DFT results

Crystal; Space group; Functional; Remark; ΔH_mix relative to SbSBr (Pnma) and BiSBr (Pnma) [meV/atom]
Bi3SbS4Br4; Pm; PBE+D3; doubtful: it includes the strain energy of another functional's geometry; 0.957